Relaxed structures from a DFT study of P on Si's site at the C core of the Frank partial of vacancy type in SiC (P63mc)

They can include metastable forms and reference structures, such as a clean host or a free molecule. Learned potentials proposed many of the starting structures, and made any amorphous part.

The defect in the dipole's cell (C360PSi359, charge +1), relaxed in r2SCAN:
720
Lattice="15.9459 -19.0004 0.0069 16.0182 19.0004 0.1043 0 0 12.3107" pbc="T T T"
C 15.936 -9.073 0.031
Si 19.474 -8.436 0.049
C 21.253 -8.999 0.052
C 14.197 -6.486 0.051
C 19.482 -6.548 0.073
Si 15.985 -5.933 0.07
Si 21.237 -5.867 0.075
C 16.032 -4.06 0.107
C 21.254 -4.001 0.096
C 10.711 -3.72 0.068
Si 12.539 -3.351 0.106
Si 17.798 -3.439 0.112
C 8.996 2.86 0.12
Si 21.249 3.992 0.148
C 10.688 5.606 0.116
Si 7.115 5.746 0.066
C 16.01 5.93 0.124
C 21.275 5.853 0.107
Si 12.459 6.377 0.119
Si 17.771 6.573 0.116
C 7.127 7.651 0.064
C 12.468 8.252 0.097
C 17.768 8.465 0.091
Si 10.659 8.681 0.087
Si 15.991 9.079 0.091
C 10.663 10.561 0.065
C 17.871 -1.565 0.152
C 12.621 -1.491 0.196
Si 16.136 -0.933 0.164
Si 21.36 -0.914 0.152
P 10.982 -0.837 0.244
C 16.127 0.93 0.195
Si 14.397 1.553 0.209
Si 19.542 1.552 0.224
C 14.295 3.408 0.163
C 19.492 3.422 0.157
Si 10.732 3.757 0.153
Si 16.036 4.059 0.154
C 11.044 0.878 0.293
C 21.277 0.916 0.306
Si 9.2 1.032 0.392
Si 6.349 0.233 1.223
C 4.495 -0.355 1.345
C 25.257 0.461 1.345
C 8.009 -3.311 1.409
C 2.629 -2.9 1.443
Si 4.456 -2.305 1.417
Si 0.786 0.325 1.424
C 16.781 -16.752 1.468
C 18.616 -14.2 1.519
C 13.232 -14.036 1.5
Si 15.03 -13.488 1.512
Si 20.403 -13.518 1.547
C 15.041 -11.569 1.542
C 9.73 -11.096 1.518
Si 13.286 -10.822 1.536
C 7.945 -8.384 1.501
Si 11.515 -8.149 1.539
C 6.167 -5.669 1.476
Si 7.971 -5.226 1.463
Si 24.229 -1.104 1.54
C 30.891 -0.305 1.536
Si 27.184 0.532 1.478
C 6.351 2.285 1.477
Si 2.661 2.879 1.468
C 20.401 -11.59 1.574
Si 18.607 -10.997 1.562
C 18.598 -9.097 1.581
C 13.266 -8.929 1.555
C 23.925 -8.75 1.601
Si 16.831 -8.458 1.578
Si 22.118 -8.307 1.596
C 16.845 -6.568 1.605
C 22.118 -6.439 1.611
C 11.521 -6.264 1.558
Si 18.612 -5.939 1.615
Si 13.341 -5.834 1.591
Si 23.866 -5.712 1.601
C 18.647 -4.065 1.644
C 13.397 -3.976 1.636
C 23.844 -3.892 1.598
Si 15.186 -3.422 1.649
Si 20.399 -3.406 1.643
Si 9.828 -3.037 1.605
Si 25.498 -2.977 1.592
C 29.109 -2.933 1.566
C 27.364 2.522 1.562
Si 29.186 3.027 1.574
Si 8.035 3.309 1.634
Si 23.877 3.802 1.577
C 8.029 5.214 1.617
C 23.932 5.649 1.588
Si 25.753 6.005 1.601
Si 9.776 6.098 1.647
Si 20.415 6.511 1.643
C 9.797 7.979 1.628
Si 7.981 8.373 1.605
C 15.122 8.422 1.635
C 20.417 8.393 1.621
Si 23.993 8.724 1.608
Si 13.329 8.942 1.631
Si 18.655 9.079 1.625
C 13.319 10.84 1.608
C 18.641 10.978 1.606
Si 11.51 11.298 1.602
Si 22.202 11.417 1.602
Si 16.857 11.634 1.604
C 11.496 13.213 1.589
C 16.842 13.557 1.582
Si 13.217 14.088 1.58
Si 18.638 14.175 1.575
Si 14.97 16.756 1.553
C 15.265 -1.555 1.691
C 20.49 -1.544 1.685
Si 13.55 -0.909 1.743
Si 18.733 -0.937 1.695
Si 16.963 1.564 1.734
C 11.674 3.309 1.696
C 16.896 3.439 1.697
C 22.092 3.361 1.691
Si 13.412 3.989 1.695
Si 18.643 4.057 1.692
C 13.37 5.837 1.663
C 18.64 5.933 1.659
Si 15.126 6.537 1.659
C 10.001 -1.18 1.755
C 13.567 0.926 1.756
C 18.697 0.927 1.753
Si 11.835 1.506 1.823
Si 22.168 1.516 1.884
C 8.787 -0.069 2.025
C 7.301 -0.565 2.593
Si 24.478 1.277 2.831
Si 7.181 -2.512 2.901
Si 3.562 0.308 2.917
C 14.039 -16.691 3.003
Si 15.871 -16.097 3.012
C 15.912 -14.172 3.046
Si 12.381 -13.296 3.044
Si 8.847 -7.85 3.04
C 8.834 -5.947 3.019
Si 5.312 -4.947 3.007
C 5.348 -3 2.966
C 1.718 -0.323 2.952
C 28.058 -0.269 3.039
C 3.586 2.238 2.998
Si 5.401 2.909 3.026
Si 17.711 -13.555 3.062
C 17.716 -11.637 3.093
C 12.383 -11.382 3.07
Si 15.942 -10.969 3.087
Si 21.264 -10.886 3.121
Si 10.637 -10.569 3.06
C 15.935 -9.073 3.109
C 21.253 -8.999 3.13
C 10.6 -8.675 3.071
Si 14.179 -8.366 3.101
Si 19.474 -8.436 3.127
Si 24.798 -8.042 3.141
C 14.196 -6.485 3.128
C 24.8 -6.172 3.139
Si 15.984 -5.931 3.147
Si 10.662 -5.576 3.097
Si 26.521 -5.269 3.135
C 10.711 -3.705 3.147
Si 22.992 -3.318 3.137
C 26.493 -3.339 3.128
Si 28.157 -2.333 3.1
C 23.155 -1.421 3.111
Si 29.958 0.357 3.072
C 24.697 3.095 3.094
Si 26.543 3.327 3.111
C 5.382 4.869 3.079
C 26.6 5.25 3.135
Si 7.115 5.745 3.144
Si 23.074 6.331 3.139
C 7.127 7.651 3.142
C 23.076 8.207 3.146
C 10.663 10.561 3.143
C 21.304 10.85 3.143
C 15.974 10.982 3.146
Si 14.174 11.553 3.142
Si 19.537 11.588 3.141
C 14.147 13.494 3.122
C 19.529 13.509 3.119
Si 15.928 14.189 3.117
C 15.903 16.118 3.095
Si 17.726 16.752 3.083
C 19.482 -6.548 3.15
Si 21.237 -5.867 3.153
C 16.03 -4.059 3.183
C 21.254 -4.001 3.173
Si 17.797 -3.439 3.188
Si 12.553 -3.341 3.187
C 17.869 -1.565 3.226
Si 16.132 -0.935 3.24
Si 21.36 -0.914 3.23
C 8.989 2.856 3.195
C 14.292 3.408 3.24
C 19.492 3.422 3.235
Si 10.731 3.743 3.231
Si 21.249 3.992 3.225
Si 16.034 4.058 3.232
C 10.69 5.599 3.192
C 16.009 5.929 3.202
C 21.275 5.853 3.184
Si 12.458 6.375 3.198
Si 17.771 6.572 3.194
C 12.468 8.251 3.174
C 17.768 8.464 3.169
Si 10.66 8.681 3.165
Si 21.321 8.958 3.156
Si 15.991 9.079 3.169
C 12.697 -1.514 3.272
Si 10.998 -0.871 3.323
C 16.125 0.929 3.271
Si 14.394 1.552 3.29
Si 19.542 1.552 3.302
C 11.045 0.913 3.373
C 21.277 0.916 3.383
Si 9.223 1.018 3.474
Si 6.352 0.236 4.302
C 4.493 -0.355 4.42
C 25.256 0.461 4.423
C 16.781 -16.752 4.545
Si 7.968 -5.226 4.54
C 7.998 -3.318 4.484
C 2.628 -2.9 4.52
Si 4.455 -2.305 4.494
Si 0.786 0.325 4.501
Si 2.661 2.879 4.546
C 18.616 -14.2 4.596
C 13.232 -14.036 4.577
Si 15.03 -13.487 4.59
Si 20.404 -13.519 4.625
C 15.041 -11.569 4.62
C 9.73 -11.096 4.596
Si 18.607 -10.997 4.639
Si 13.285 -10.822 4.614
C 13.266 -8.928 4.632
C 7.945 -8.384 4.579
Si 11.514 -8.147 4.617
C 11.521 -6.262 4.635
C 6.165 -5.673 4.553
C 29.109 -2.933 4.643
Si 24.228 -1.104 4.617
C 30.891 -0.305 4.613
Si 27.184 0.532 4.556
C 6.349 2.284 4.555
C 27.364 2.522 4.639
Si 14.97 16.755 4.631
C 20.401 -11.59 4.651
C 18.598 -9.097 4.659
C 23.925 -8.751 4.678
Si 16.831 -8.458 4.655
Si 22.119 -8.308 4.674
C 16.845 -6.567 4.682
C 22.118 -6.439 4.689
Si 18.612 -5.938 4.692
Si 13.341 -5.835 4.671
Si 23.866 -5.712 4.679
C 18.646 -4.064 4.721
C 13.4 -3.984 4.718
C 23.844 -3.892 4.676
Si 15.186 -3.42 4.73
Si 20.398 -3.406 4.72
Si 9.814 -3.018 4.69
Si 25.497 -2.977 4.67
Si 29.186 3.027 4.652
Si 8.035 3.306 4.709
Si 23.877 3.802 4.655
C 8.029 5.213 4.694
C 23.932 5.649 4.666
C 13.371 5.839 4.741
C 18.64 5.932 4.736
Si 25.753 6.005 4.679
Si 9.777 6.095 4.724
Si 15.126 6.537 4.737
Si 20.415 6.51 4.721
C 9.798 7.977 4.705
Si 7.982 8.372 4.683
C 15.123 8.422 4.712
C 20.417 8.393 4.699
Si 23.993 8.725 4.686
Si 13.329 8.941 4.709
Si 18.655 9.079 4.703
C 13.319 10.84 4.685
C 18.641 10.978 4.684
Si 11.51 11.298 4.679
Si 22.201 11.416 4.68
Si 16.857 11.634 4.681
C 11.496 13.213 4.667
C 16.841 13.557 4.66
Si 13.217 14.088 4.658
Si 18.638 14.175 4.653
C 15.28 -1.555 4.778
C 20.49 -1.544 4.762
Si 13.558 -0.916 4.81
Si 18.732 -0.937 4.772
C 13.569 0.924 4.836
C 18.696 0.927 4.83
Si 16.961 1.562 4.811
C 11.678 3.316 4.781
C 16.895 3.438 4.774
C 22.092 3.361 4.769
Si 13.41 3.99 4.775
Si 18.642 4.057 4.769
C 9.947 -1.183 4.872
Si 11.831 1.505 4.89
Si 22.168 1.515 4.961
C 8.766 -0.072 5.117
C 7.285 -0.56 5.682
Si 24.478 1.277 5.909
C 5.345 -3.001 6.044
Si 7.177 -2.51 5.976
C 1.717 -0.324 6.03
Si 3.562 0.307 5.994
C 14.039 -16.691 6.081
Si 15.871 -16.097 6.09
C 15.912 -14.172 6.124
Si 17.711 -13.556 6.139
Si 12.381 -13.296 6.121
C 12.383 -11.381 6.148
Si 10.637 -10.568 6.138
C 10.6 -8.674 6.149
Si 8.847 -7.849 6.118
C 8.833 -5.947 6.096
Si 5.311 -4.947 6.084
C 28.058 -0.269 6.117
Si 29.958 0.356 6.149
C 3.585 2.238 6.076
Si 5.4 2.909 6.103
C 17.717 -11.637 6.171
Si 15.942 -10.969 6.165
Si 21.264 -10.887 6.199
C 15.936 -9.073 6.187
C 21.253 -8.999 6.207
Si 14.179 -8.367 6.179
Si 19.474 -8.436 6.205
Si 24.798 -8.043 6.218
C 14.197 -6.488 6.207
C 19.481 -6.547 6.228
C 24.8 -6.172 6.216
Si 15.984 -5.932 6.225
Si 21.237 -5.867 6.231
Si 10.661 -5.573 6.174
Si 26.521 -5.269 6.212
C 10.71 -3.706 6.225
Si 22.992 -3.318 6.214
C 26.493 -3.339 6.206
Si 28.157 -2.333 6.177
C 23.154 -1.421 6.189
C 24.697 3.095 6.172
Si 26.543 3.327 6.189
C 5.383 4.869 6.156
C 26.6 5.25 6.213
Si 7.116 5.744 6.221
Si 23.074 6.331 6.217
C 7.127 7.65 6.219
C 23.076 8.207 6.223
C 17.768 8.464 6.247
Si 10.66 8.68 6.242
Si 21.32 8.958 6.234
Si 15.991 9.079 6.246
C 10.663 10.56 6.22
C 21.303 10.849 6.221
C 15.974 10.982 6.224
Si 14.174 11.553 6.22
Si 19.537 11.587 6.219
C 14.147 13.494 6.2
C 19.528 13.508 6.196
Si 15.928 14.189 6.195
C 15.903 16.118 6.173
Si 17.726 16.751 6.161
C 16.032 -4.06 6.262
C 21.253 -4.001 6.251
Si 17.797 -3.439 6.267
Si 12.551 -3.34 6.261
C 17.875 -1.565 6.307
C 12.692 -1.513 6.345
Si 16.139 -0.936 6.318
Si 21.358 -0.914 6.308
C 8.988 2.86 6.273
C 14.293 3.408 6.319
C 19.492 3.422 6.313
Si 10.732 3.746 6.309
Si 21.249 3.991 6.303
Si 16.034 4.058 6.309
C 10.689 5.601 6.271
C 16.01 5.929 6.279
C 21.275 5.853 6.262
Si 12.458 6.375 6.275
Si 17.771 6.572 6.271
C 12.468 8.251 6.252
Si 10.982 -0.876 6.393
C 11.041 0.911 6.45
C 16.127 0.929 6.35
Si 14.394 1.551 6.364
Si 19.541 1.551 6.379
C 21.276 0.916 6.461
Si 9.22 1.022 6.548
Si 6.348 0.236 7.377
C 4.491 -0.356 7.499
C 25.257 0.461 7.501
C 16.781 -16.752 7.623
C 6.165 -5.672 7.631
Si 7.968 -5.224 7.616
C 7.998 -3.315 7.561
C 2.628 -2.9 7.598
Si 4.454 -2.305 7.572
Si 0.786 0.325 7.579
Si 27.184 0.532 7.633
C 6.348 2.285 7.633
Si 2.661 2.879 7.623
C 18.617 -14.2 7.674
C 13.232 -14.036 7.655
Si 15.03 -13.487 7.667
Si 20.404 -13.519 7.702
C 15.041 -11.569 7.698
C 20.401 -11.59 7.729
C 9.73 -11.096 7.673
Si 18.607 -10.997 7.717
Si 13.285 -10.822 7.691
C 18.598 -9.097 7.737
C 13.266 -8.928 7.711
Si 16.831 -8.458 7.733
C 7.945 -8.383 7.657
Si 11.514 -8.147 7.694
C 11.521 -6.262 7.713
Si 13.342 -5.834 7.748
Si 25.497 -2.977 7.748
C 29.109 -2.933 7.721
Si 24.228 -1.104 7.695
C 30.892 -0.305 7.691
C 27.364 2.522 7.717
Si 29.186 3.027 7.729
Si 23.877 3.802 7.732
C 23.932 5.649 7.744
C 11.496 13.213 7.744
C 16.841 13.557 7.738
Si 13.217 14.088 7.736
Si 18.637 14.174 7.731
Si 14.97 16.755 7.709
C 23.925 -8.751 7.756
Si 22.119 -8.308 7.751
C 16.845 -6.567 7.761
C 22.118 -6.439 7.766
Si 18.612 -5.938 7.771
Si 23.866 -5.712 7.756
C 18.646 -4.064 7.8
C 13.4 -3.983 7.795
C 23.844 -3.892 7.754
Si 15.186 -3.42 7.806
Si 20.398 -3.406 7.799
Si 9.813 -3.016 7.767
C 20.489 -1.544 7.841
Si 8.035 3.306 7.784
C 22.091 3.361 7.846
Si 18.642 4.057 7.847
C 8.029 5.214 7.773
C 13.371 5.839 7.819
C 18.64 5.932 7.814
Si 25.753 6.005 7.756
Si 9.776 6.096 7.801
Si 15.126 6.537 7.814
Si 20.415 6.51 7.799
C 9.797 7.978 7.784
Si 7.982 8.372 7.761
C 15.123 8.422 7.79
C 20.417 8.393 7.777
Si 23.993 8.725 7.764
Si 13.329 8.942 7.786
Si 18.655 9.079 7.781
C 13.319 10.84 7.763
C 18.641 10.978 7.762
Si 11.51 11.298 7.757
Si 22.201 11.417 7.757
Si 16.857 11.634 7.759
C 15.279 -1.555 7.855
Si 13.558 -0.916 7.876
Si 18.732 -0.938 7.852
C 13.569 0.925 7.913
C 18.696 0.927 7.909
Si 16.962 1.562 7.888
C 11.679 3.316 7.861
C 16.895 3.438 7.852
Si 13.411 3.991 7.852
C 9.945 -1.183 7.977
Si 11.831 1.505 7.958
Si 22.168 1.515 8.039
C 8.764 -0.067 8.196
C 7.282 -0.552 8.763
Si 24.478 1.277 8.987
C 5.347 -3 9.122
Si 7.178 -2.504 9.051
C 1.718 -0.324 9.108
Si 3.562 0.307 9.071
C 14.039 -16.691 9.159
Si 15.871 -16.097 9.168
C 15.912 -14.172 9.201
Si 17.711 -13.556 9.217
Si 12.381 -13.296 9.199
C 17.716 -11.637 9.248
C 12.383 -11.382 9.226
Si 15.942 -10.969 9.242
Si 10.636 -10.568 9.215
C 10.6 -8.675 9.226
Si 8.847 -7.849 9.195
C 8.835 -5.945 9.173
Si 5.312 -4.945 9.161
C 28.058 -0.269 9.195
Si 29.958 0.357 9.227
C 3.585 2.238 9.154
Si 5.4 2.91 9.18
C 24.697 3.095 9.25
C 5.382 4.87 9.234
Si 17.726 16.751 9.239
Si 21.264 -10.887 9.277
C 15.936 -9.073 9.265
C 21.253 -8.999 9.285
Si 14.179 -8.366 9.257
Si 19.474 -8.436 9.282
Si 24.798 -8.042 9.296
C 14.196 -6.485 9.286
C 19.482 -6.548 9.306
C 24.8 -6.172 9.294
Si 15.984 -5.931 9.303
Si 21.237 -5.867 9.308
Si 10.663 -5.574 9.251
Si 26.521 -5.269 9.29
C 16.03 -4.059 9.341
C 21.254 -4.001 9.329
C 10.713 -3.703 9.304
Si 17.797 -3.439 9.346
Si 12.554 -3.341 9.335
Si 22.992 -3.318 9.292
C 26.493 -3.339 9.283
Si 28.157 -2.333 9.255
C 23.155 -1.421 9.266
Si 26.543 3.327 9.266
C 26.6 5.25 9.29
C 10.689 5.601 9.35
Si 7.115 5.745 9.298
C 21.275 5.853 9.34
Si 23.074 6.332 9.294
Si 17.771 6.573 9.349
C 7.127 7.65 9.297
C 23.076 8.207 9.301
C 12.468 8.252 9.33
C 17.768 8.464 9.324
Si 10.66 8.681 9.319
Si 21.321 8.958 9.312
Si 15.991 9.079 9.324
C 10.663 10.561 9.298
C 21.304 10.85 9.299
C 15.974 10.982 9.302
Si 14.174 11.553 9.298
Si 19.537 11.588 9.296
C 14.147 13.494 9.278
C 19.529 13.509 9.274
Si 15.928 14.189 9.273
C 15.903 16.118 9.251
C 17.869 -1.565 9.389
C 12.698 -1.514 9.419
Si 16.131 -0.936 9.398
Si 21.36 -0.914 9.386
C 16.125 0.928 9.43
Si 14.395 1.552 9.438
C 8.989 2.86 9.352
C 14.293 3.408 9.397
C 19.492 3.422 9.39
Si 10.732 3.747 9.385
Si 21.249 3.992 9.381
Si 16.034 4.058 9.387
C 16.01 5.93 9.357
Si 12.458 6.376 9.352
Si 10.999 -0.872 9.465
C 11.044 0.911 9.528
C 21.277 0.916 9.539
Si 19.542 1.552 9.457
Si 9.225 1.025 9.62
Si 6.346 0.235 10.454
C 8.011 -3.302 10.639
Si 4.455 -2.305 10.649
C 4.493 -0.356 10.578
C 25.257 0.461 10.578
C 16.781 -16.752 10.701
C 13.232 -14.036 10.732
Si 15.03 -13.488 10.745
C 7.945 -8.383 10.733
C 6.169 -5.667 10.708
Si 7.973 -5.221 10.693
C 2.629 -2.9 10.676
Si 0.786 0.325 10.657
Si 27.184 0.532 10.711
C 6.35 2.285 10.711
Si 2.661 2.879 10.701
C 18.616 -14.2 10.752
Si 20.404 -13.518 10.78
C 15.041 -11.569 10.775
C 20.401 -11.59 10.807
C 9.73 -11.095 10.751
Si 18.607 -10.997 10.794
Si 13.286 -10.823 10.769
C 18.598 -9.097 10.814
C 13.266 -8.929 10.788
C 23.925 -8.75 10.834
Si 16.831 -8.458 10.81
Si 22.118 -8.307 10.829
Si 11.515 -8.15 10.771
C 16.845 -6.568 10.838
C 22.118 -6.439 10.844
C 11.522 -6.265 10.789
Si 18.612 -5.939 10.848
Si 13.341 -5.834 10.827
Si 23.866 -5.712 10.834
C 23.844 -3.892 10.831
Si 25.498 -2.977 10.825
C 29.109 -2.933 10.799
Si 24.229 -1.104 10.772
C 30.892 -0.305 10.769
C 27.364 2.522 10.795
Si 29.186 3.027 10.807
Si 23.877 3.802 10.81
C 23.932 5.649 10.821
Si 25.753 6.005 10.834
Si 7.981 8.373 10.838
Si 23.993 8.725 10.841
C 13.319 10.841 10.841
C 18.641 10.978 10.839
Si 11.51 11.298 10.835
Si 22.203 11.418 10.835
Si 16.857 11.634 10.837
C 11.496 13.213 10.822
C 16.842 13.557 10.815
Si 13.217 14.088 10.813
Si 18.638 14.175 10.808
Si 14.97 16.756 10.786
C 18.647 -4.065 10.877
C 13.397 -3.976 10.877
Si 15.186 -3.422 10.887
Si 20.399 -3.406 10.876
Si 9.827 -3.027 10.851
C 15.265 -1.555 10.943
C 20.49 -1.544 10.918
Si 13.548 -0.908 10.947
Si 18.733 -0.937 10.929
Si 8.035 3.308 10.862
C 11.677 3.316 10.943
C 16.896 3.438 10.93
C 22.092 3.361 10.924
Si 13.414 3.992 10.931
Si 18.643 4.057 10.925
C 8.029 5.213 10.852
C 13.371 5.839 10.896
C 18.64 5.933 10.892
Si 9.775 6.098 10.878
Si 15.126 6.537 10.892
Si 20.415 6.511 10.877
C 9.797 7.979 10.861
C 15.123 8.422 10.868
C 20.417 8.393 10.855
Si 13.329 8.942 10.864
Si 18.655 9.079 10.858
C 13.569 0.926 10.992
C 18.697 0.927 10.986
Si 11.839 1.513 11.024
Si 16.963 1.564 10.966
C 9.983 -1.172 11.101
Si 22.168 1.516 11.117
C 8.779 -0.074 11.276
C 7.293 -0.554 11.838
Si 7.181 -2.505 12.133
Si 3.563 0.308 12.15
Si 24.478 1.277 12.064
C 14.039 -16.691 12.236
Si 15.871 -16.097 12.245
Si 5.313 -4.945 12.24
C 5.35 -2.999 12.2
C 1.718 -0.323 12.186
C 3.586 2.238 12.231
C 15.912 -14.172 12.279
Si 17.711 -13.556 12.294
Si 12.381 -13.296 12.276
C 17.716 -11.637 12.326
C 12.383 -11.382 12.303
Si 15.942 -10.97 12.32
Si 10.637 -10.569 12.293
C 10.6 -8.674 12.304
Si 14.179 -8.367 12.334
Si 8.846 -7.851 12.273
C 8.833 -5.948 12.251
Si 10.661 -5.587 12.328
Si 28.157 -2.333 12.333
C 23.155 -1.421 12.344
C 28.058 -0.269 12.272
Si 29.958 0.357 12.305
Si 5.4 2.91 12.258
C 24.697 3.095 12.327
Si 26.543 3.327 12.344
C 5.382 4.87 12.312
C 15.903 16.118 12.328
Si 17.726 16.752 12.316
Si 21.263 -10.886 12.354
Si 24.798 -8.042 12.374
C 24.8 -6.172 12.372
Si 26.521 -5.269 12.368
Si 22.992 -3.318 12.37
C 26.493 -3.339 12.361
C 26.6 5.25 12.368
Si 23.074 6.332 12.372
C 23.076 8.207 12.378
Si 21.321 8.959 12.389
C 21.304 10.851 12.376
C 15.974 10.982 12.38
Si 14.174 11.553 12.375
Si 19.538 11.588 12.374
C 14.147 13.494 12.355
C 19.53 13.51 12.352
Si 15.928 14.189 12.35
